DFT results

Calculations on dissociation of adsorbed SiFCH3 into SiCH3* and F* on Si-terminated CoSi2(111) with r2SCAN+rVV10//rev-vdW-DF2 (remark: not checked against measurements) yield a reaction energy (each species adsorbed separately) of 0.00 eV. Calculations on gaseous RuH(CH2CHCHCH2)(SiH3)(CO)2 with ωB97X-D3(BJ) yield a dipole moment of 2.35 D. With transition-state theory on optB88-vdW//r2SCAN+rVV10, we obtain for the reaction ZrCp(NMe2)3 → Zr(C5H5)(NMe2)2* + NMe2* (ZrCp(NMe2)3 = (cyclopentadienyl)tris(dimethylamido)zirconium) on bare tungsten(110) (A = 1.13 nm², P = 10 Pa) (remark: r2SCAN+rVV10 missed its lab check on sticking probabilities; crowded by its periodic images; the adsorbed molecule has a nearly broken bond; the product can fall back, so it assumes a further step that takes 1 s; with estimated vibrations) a log10 of the net rate per site in s⁻¹, ignoring competing reactions (150 °C) of 0.4, a log10 of the net rate per site in s⁻¹, ignoring competing reactions (250 °C) of 1.3, a log10 of the net rate per site in s⁻¹, ignoring competing reactions (350 °C) of 0.7 and a log10 of the net rate per site in s⁻¹, ignoring competing reactions (450 °C) of 0.3. With r2SCAN+rVV10//rev-vdW-DF2, we obtain for a SiCl4 surface species on tetragonal MoSi2(110) with Mo and Si in the outermost layer (remark: the same calculation in rev-vdW-DF2 missed its lab check) an adsorption energy (negative if bound) of -1.62 eV and a formation energy (against HCl(g), SiH4(g) and H2(g)) of -4.95 eV. With r2SCAN+rVV10//rev-vdW-DF2, we obtain for cubic PdP3 [No. 204] (remark: not checked against measurements; counts from a falsely ferromagnetic state of an element) a harmonic enthalpy of formation at 298 K (from solid Pd and black phosphorus) of -0.293 eV/atom. With r2SCAN-D4//ωB97X-D3(BJ), we obtain for the gas-phase ion-pair formation e⁻ + GeMe3(OAc) → GeMe2(OAc)⁺ + CH3⁻ + e⁻ (remark: not checked against measurements) a thermochemical threshold energy at 0 K of 9.05 eV. Calculations on the gas-phase dissociation AlHFCl → AlHCl + F with PBE0-D3(BJ)//ωB97X-D3(BJ) (remark: not checked against measurements) yield a bond dissociation energy at 0 K of 6.45 eV. Calculations on the aqueous cleavage of the Si-C bond of SiF3-CH2SiH3 (a cluster model of SiC or SiCO) by F⁻ (3 further explicit waters, etchant at 1 mol/L, an alternative to the lowest path found, associative path) with ωB97M-V/SMD//B3LYP-D4 (remark: this method missed its lab check; rough, as a constrained structure stands in for a saddle) yield a Gibbs energy barrier at 25 °C (largest rise from the reactants or any minimum reached first) of 127.6 kJ/mol. With LAK on r2SCAN geometries, we obtain for a Zn atom (bonded to 4 O; 3.53 Å from the defect) at interstitial H (charge -1; as H on metal; nearest metals Zn at 1.6 Å, Ga at 1.7 Å, Zn at 3.0 Å, Zn at 3.2 Å and Ga at 3.3 Å) in InGaZnO4 in the amorphous phase (remark: such values missed their lab check; a learned potential made the glass; usually not the lowest form at this charge) a quadrupole coupling C_Q of ⁶⁷Zn of 35.3 MHz. With r2SCAN, we obtain for Ni diffusion in the Σ9 symmetric tilt grain boundary of fcc Ag with (221) boundary plane and [1-10] tilt axis (remark: this method missed its lab check; may depend on the cell's width) a segregation energy from its most stable site in bulk Ag (negative if bound) of -0.05 eV. With LAK on r2SCAN geometries, we obtain for a Zn atom (neighbours O at 1.91, 1.94 and 1.97 Å; H at 1.67 Å; nearest metal Zn at 2.82 Å; 1.67 Å from the defect) at an O vacancy holding two H (charge +2; as one H on metal and a hydroxyl; the missing O was bonded to 1 In and 3 Zn; nearest metals Zn at 1.9 Å, Zn at 2.0 Å, Zn at 2.4 Å, In at 2.6 Å and Ga at 3.1 Å) in amorphous In-Ga-Zn-O (In:Ga:Zn = 1:1:4) (remark: such values missed their lab check; a learned potential made the glass) a quadrupole coupling C_Q of ⁶⁷Zn of 6.7 MHz and a field-gradient asymmetry η of 0.43. Calculations on Si on Zr's site next to interstitial H in monoclinic ZrO2 [P21/c] (charge +1, C1 symmetry, local vibrational mode: the 6th highest of 6, a bend or wag of H across its bond to O) with r2SCAN (remark: may lie within the host's longitudinal optical band) yield an isotope shift of the harmonic wavenumber (¹⁸O in place of ¹⁶O at an O 0.99 Å from the defect's H) of -4.7 cm-1. With rev-vdW-DF2, we obtain for Mo(HN(CH3)2)(NH2) adsorbed on Mo/N-terminated β-Mo2N(001) a shortest bond from adsorbate Mo to surface Mo of 2.27 Å, a shortest bond from adsorbate N to surface Mo of 2.16 Å, a longest Mo-N bond length within the adsorbate of 2.24 Å and a C-N bond length within the adsorbate of 1.48 Å. Calculations on an O atom (neighbours Ga at 1.78 Å (which has 4 O), Zn at 1.91 Å (4 O), In at 2.08 Å (6 O)) in amorphous In-Ga-Zn oxide (In:Ga:Zn = 1:3:6) (defect-free, quenched sample 2, 1 eV broadening, energy scale calibrated to ZnO's measured peak) with r2SCAN with half a core hole (remark: not checked against measurements; a learned potential made the glass) yield a peak cross-section of the O K-edge absorption (1st of 2 peaks) of 1.02 Mb and a peak cross-section of the O K-edge absorption (2nd of 2 peaks) of 0.74 Mb. With r2SCAN+rVV10, we obtain for the reaction [C2H2N3]* + HfCl4 → Cl* + [C2H2N3]HfCl3 at a full inhibitor layer of 1,2,4-triazole (bound by triazole + NH2* → C2H2N3* + NH3; 3.4 per nm²) on amorphous Si3N4, surface groups: 4.3 NH2/nm² + 4.3 NH/nm² (1.16 nm² surface unit cell) (remark: not checked against measurements; its edge-sharing tetrahedra may be unusually reactive; one patch of a glass that a learned potential made; the slab has a lower form) a transition-state energy (relative to the separated reactants) of 0.66 eV, an activation barrier (from the adsorbed state) of 2.29 eV, a reaction energy (from the separated reactants to the adsorbed products) of -0.65 eV and a reaction energy (from the separated reactants to the separated products) of 0.17 eV. With r2SCAN+rVV10, we obtain for gallium-doped Hf0.5Zr0.5O2, monoclinic P21/c polymorph, 6.25% cation-site substitution, 1.56% of O sites vacant as compensation (in-plane lattice fixed to the polar phase's (001) plane at -1% biaxial strain, most stable orientation of this phase, one Hf15Zr15Ga2O63 special quasirandom structure) (remark: not checked against measurements) an energy relative to the polar Pca21 film of -25.1 meV per formula unit.